DFT results

[HSE06-D3(BJ) on r2SCAN+rVV10 geometries] one O atom on free-standing graphene with a divacancy (remark: barely checked against measurements): E(host) + E(free atom) − E(host + atom) at the lowest-energy site = 7.22 eV, deepest-site energy with respect to half an O2 molecule = -4.54 eV, deepest-site energy with respect to the adsorbed atom on the undefected layer = -5.62 eV
[PBEsol on rescaled r2SCAN geometries] cubic molybdenum (Im-3m), Mn-H pair (Mn on Mo's site and interstitial H), 108 atoms in the defect-free supercell (remark: not checked against measurements; the functionals find different magnetic states): binding energy of the lowest-energy configuration found (positive = attractive) = 0.298 eV
[PBEsol on rescaled r2SCAN geometries] Ru (P63/mmc), O-P pair (interstitial O and P on Ru's site), 96-site supercell, 3.31 Å apart, sharing no host neighbours, O beside 4 Ru (remark: not checked against measurements): E_b (positive if bound) = 0.024 eV
[r²SCAN] cubic rhodium (Fm-3m), Ti-N pair (Ti on Rh's site and interstitial N), supercell of 108 sites, pair distance 4.26 Å, 1 shared host neighbour, N with 6 neighbouring Rh (remark: not checked against measurements; the interaction reaches far, so further shells and periodic images may matter): E_b (positive if bound) = 0.090 eV
[r²SCAN] cubic copper (Fm-3m), Co-Co pair (Co on Cu's site), 108 sites, pair separation 2.52 Å, site-to-site distance 2.53 Å, 4 host atoms adjacent to both, ferromagnetic (parallel) spins (remark: this method missed its lab check on indium's pairs in Cu and Ag; a lower filling of the d orbitals may be missing): E_b (positive if bound) = 0.027 eV
[RPBE on r2SCAN+rVV10 geometries] single Ga atom on freestanding pristine monolayer WSe2 in the 1H phase (remark: the same calculation in r2SCAN+rVV10 missed its lab check): depth of the deepest binding site below the free-atom energy (positive if bound) = 0.47 eV
[r2SCAN+rVV10] one Se atom on free-standing monolayer h-BN with a 21.8° tilt boundary of pentagons and heptagons, with N-N bonds, the relaxed defect's two sides differ, and one is called the upper (remark: barely checked against measurements): E(host) + E(free atom) − E(host + atom) at the lowest-energy site = 1.38 eV, deepest-site energy with respect to the adsorbed atom on the undefected layer = -0.94 eV
[r²SCAN] cubic cobalt (Fm-3m), Ru-O pair (Ru on Co's site and interstitial O), 108 sites, d = 3.97 Å, 1 shared host neighbour, O 6-fold coordinated by Co, parallel magnetic moments (remark: not checked against measurements; r2SCAN overstates cobalt's moment): E_b (positive if bound) = -0.004 eV
[PBEsol on rescaled r2SCAN geometries] orthorhombic nickel monosilicide (Pnma), As-H pair (As on Si's site and interstitial H), MnP structure type, 96 lattice sites, pair separation 3.39 Å, no common host nearest neighbours, H with 3 Ni and 2 Si nearest neighbours (remark: not checked against measurements): E_b (positive if bound) = -0.023 eV
[r2SCAN+rVV10] one N atom on free-standing monolayer h-BN with a four-atom hole (one N and its three neighbours) whose 6 rim atoms each carry one H (remark: barely checked against measurements; a lower state that displaces an atom of the sheet isn't counted): E(host) + E(free atom) − E(host + atom) at the lowest-energy site = 1.52 eV, deepest-site energy with respect to half a N2 molecule = 3.25 eV, deepest-site energy with respect to the adsorbed atom on the undefected layer = -1.34 eV
[r2SCAN+rVV10] single Re atom on freestanding 1H-MoSe2 monolayer with one Se vacancy in the top Se layer (remark: this method missed its lab check): depth of the deepest binding site below the free-atom energy (positive if bound) = 4.93 eV, ΔE at the most stable site vs. bulk Re = 3.03 eV, energy change from an adatom on the pristine sheet to the most stable site = -3.61 eV
[r2SCAN+rVV10] one Nb atom on free-standing monolayer 1H-WSe2 with a vacancy of one W and three of its Se neighbours (cut from the upper face) (remark: this method missed its lab check): depth of the deepest binding site below the free-atom energy (positive if bound) = 8.26 eV, ΔE at the most stable site vs. bulk Nb = -1.50 eV, energy change from an adatom on the pristine sheet to the most stable site = -6.56 eV
[rev-vdW-DF2 on r2SCAN+rVV10 geometries] one scandium atom on free-standing monolayer 1H-WS2 with a vacancy of one tungsten and all its six sulfur neighbours (remark: the same calculation in r2SCAN+rVV10 missed its lab check; the empty opening is metastable): depth of the deepest binding site below the free-atom energy (positive if bound) = 7.45 eV, transition-state energy relative to the isolated atom, for passage through the sheet = -7.17 eV, energy change from an adatom on the pristine sheet to the most stable site = -5.64 eV, E_TS for penetration vs. adatom on the pristine sheet = -5.36 eV
[HSE06+rVV10 on r2SCAN+rVV10 geometries] one Na atom adsorbed on 2% biaxially tensile-strained free-standing pristine graphene (remark: the same calculation in r2SCAN+rVV10 missed its lab check; may not be converged): depth of the deepest binding site below the free-atom energy (positive if bound) = 1.00 eV, transition-state energy relative to the isolated atom, for passage through the sheet = 12.66 eV